hybrid DFT (HSE06) run on RuV3 [Cmcm] finished: theoretical band gap = 0.00 eV
DFT (PBEsol) run on Ca4AuGa3 [Pmm2], neutral Ca vacancy (next to 4 Au and 3 Ga), 32-atom cell, from the pure elements finished: defect formation energy = 2.19 eV
DFT (r2SCAN) run on (110)-oriented PdIr4Sc5 surface [P4/mmm], d_slab = 8.9 Å (remark: doubtful) finished: density of states within about 0.2 eV of the Fermi level = 0.586 states/eV per atom
AM05+U run on NiLaO6At [P312], neutral interstitial hydrogen atom, 27-atom supercell finished: theoretical gap between filled and empty levels = 0.000 eV
DFT (PBEsol) run on Nb3Ta5 [P4/mmm] (remark: without LO-TO splitting) finished: top optical phonon = 199 cm⁻¹
hybrid DFT (HSE06) run on (010)-oriented AuNaSe2 surface [P21/c], d_slab = 4.2 Å finished: theoretical band gap = 2.12 eV
hybrid DFT (HSE06) run on CuPt7 [Fm-3m], substitutional titanium impurity at the platinum site (next to 2 Cu and 10 Pt), 1/28 substitution finished: substitution energy = -3.96 eV
hybrid DFT (HSE06) run on GaLa4Sb [C2/c], neutral lanthanum-on-antimony antisite defect, 24-atom supercell, elemental reference states (remark: doubtful: it includes the strain energy of another functional's geometry) finished: defect formation energy = 3.59 eV
DFT (PBEsol) run on Sc3RuRh2Ga3 [P-62m] finished: energy of formation = -0.78 eV per atom
r²SCAN+rVV10 run on Ni3Pt3Ir [R-3] finished: density of states within about 0.4 eV of the Fermi level = 1.143 states/eV per atom, spin polarisation near the Fermi level = -34.32 %, largest spin moment on one atom = 0.922 μB
HSEsol run on InAsS3, substitutional titanium impurity at the arsenic site in a sheet, 1/4 substitution (remark: doubtful) finished: ionization potential = 6.43 eV
DFT (PBEsol) run on Cu2CdSiS2Se2 [P1] (remark: doubtful: it relaxed to a cell whose proportions differ from the given one's by over 8%) finished: hole mass (harmonic mean over directions) = 0.317 m_e
DFT (PBEsol) run on Au2SrGe2 [P4/nmm] (remark: without LO-TO splitting) finished: top optical phonon = 208 cm⁻¹
DFT (PBEsol) run on LuScCu2O2Se2 [P4mm], Hf substituting for Lu, 1 in 4 finished: theoretical widest gap near the Fermi level = 1.121 eV, theoretical gap between filled and empty levels = 0.000 eV
DFT (PBEsol) run on Sn3NiFe2 [Cmmm] finished: net moment = 0.45 μB per atom
DFT (PBEsol) run on Sn2SiGe3 [I-4m2] (remark: without LO-TO splitting) finished: top optical phonon = 355 cm⁻¹